Calculations on Mn2AlB2 MAB phase (space group Cmmm) (+1.2% uniaxial strain along [100]) with CHGNet 0.3.0 (machine-learned potential) yield a strain energy per atom of 0.562 meV atom⁻¹ and a uniaxial stress σ (positive in tension) of 1.740 GPa.

With PET-OMAD-S (machine-learned potential), we obtain for MoReS2Te2 (space group Imm2) (biaxially strained by +1% in the (001) plane) a strain energy per atom of 1.229 meV atom⁻¹ and a mean in-plane normal stress in the tension-positive convention of 0.899 GPa.

With GGA-PBE, we obtain for PdCo3 (space group R-3m) (-1.5% biaxial strain in the (0001) plane) (remark: doubtful) a strain energy per atom of 6.780 meV atom⁻¹.

Calculations on α-Al2O3 (space group R-3c) (-1.2% biaxial strain in the (0001) plane) with MACE-MPA-0 (machine-learned potential) yield a strain energy per atom of 4.391 meV atom⁻¹ and a mean in-plane normal stress in the tension-positive convention of -6.854 GPa.

With GFN1-xTB (tight binding), we obtain for zinc-blende beryllium selenide ([110] axis strained uniaxially by -2%) a strain energy per atom of 3.785 meV atom⁻¹ and a uniaxial stress σ (positive in tension) of -3.625 GPa.

Calculations on W3MoSe7Te (space group P3m1) (+2% uniaxial strain along [1-100]) with GFN1-xTB (tight binding) yield a strain energy per atom of 3.791 meV atom⁻¹ and a uniaxial stress σ (positive in tension) of 3.100 GPa.

With GFN1-xTB (tight binding), we obtain for ordered Sn0.2Ge0.4Si0.4 (space group Cm) (biaxially strained by +1% in the (001) plane) a strain energy per atom of 1.734 meV atom⁻¹ and a mean in-plane normal stress in the tension-positive convention of 1.118 GPa.

With PET-OMat-S (machine-learned potential), we obtain for In6PNAs2Sb2 (space group Cm) (shear strain of +3.6% between the [100] and [010] directions) a strain energy per atom of 3.362 meV atom⁻¹ and a shearing stress of 1.065 GPa.